Computed values

At the r2SCAN meta-GGA level, As substituting for Si at the coincidence interface of Si-terminated CoSi2(111) with Ti(0001) (one solute atom per 0.86 nm², matched at 7:12 surface cells, rotated by 10.9°, Ti strained by -2.2% and -2.2%) (remark: not checked against measurements; an idealized interface, with no sites tried inside the Ti; the partner has distorted; the fracture surfaces are metastable; the host has moments that may be an artifact; the interface was relaxed in a higher electronic state; the conductor would break within itself first) shows an energy to move a solute from a substitutional site in bulk CoSi2 to the CoSi2 fracture surface (negative if bound) of -1.47 eV.
At the r2SCAN meta-GGA level, Co substituting for Si at the coincidence interface of Si-terminated CoSi2(111) with β-Si3N4(0001) (one antisite atom per 0.49 nm², matched at 4:1 surface cells, rotated by 0°, Si3N4 strained by -1.2% and -1.2%) (remark: not checked against measurements; an idealized interface, with no sites tried inside the Si3N4; the fracture surfaces are metastable) shows an E_seg^FS, antisite from bulk CoSi2 to the CoSi2 fracture surface (negative = binding) of -0.86 eV.